DFT results

## net deposition reaction 5TiI$_{4}$(g) + 30SiH$_{2}$Cl$_{2}$(g) = Ti$_{5}$Si$_{3}$(s) + 20SiCl$_{3}$I(g) + 16H$_{2}$(g) + 7SiH$_{4}$(g)
ωB97M-V with measured sublimation enthalpies and rev-vdW-DF2's formation energy of the solid results
remark: this method missed its lab check
reaction enthalpy at 298 K: -3.32 eV

## C2H4 adsorbed on aminated monoclinic HfO2(001), with 3.8 bridging NH2 and 3.8 bridging OH per nm², coverage 0.95 per nm², intact
rev-vdW-DF2//r2SCAN+rVV10 results
remark: not checked against measurements; the surface is metastable, as it has a lower form
adsorption energy (negative if bound): -0.28 eV

## amorphous phase of In-Ga-Zn-O with 1:2:1 cation stoichiometry, O atom (bonded to 1 Ga and 3 Zn; 2.47 Å from the defect) at interstitial H (charge -1; as H on metal; nearest metals Zn at 1.7 Å, Ga at 1.9 Å, Zn at 2.4 Å, Ga at 2.5 Å and In at 3.4 Å)
r2SCAN meta-GGA results
remark: such values missed their lab check; a learned potential made the glass; usually not the lowest form at this charge; the sign means little, as η is near 1
quadrupole coupling C_Q of ¹⁷O: -1.86 MHz
field-gradient asymmetry η: 0.92

## α-In$_{2}$Se$_{3}$-type In$_{2}$S$_{2}$Se monolayer ordered S-In-S-In-Se upward, the polar form is the one with its fourfold metal below, in a form with sixfold metals and the middle anion off-centre, on its own relaxed lattice
r2SCAN+rVV10 results
remark: not checked against measurements
energy relative to the polar form: -11.94 meV per 5-atom cell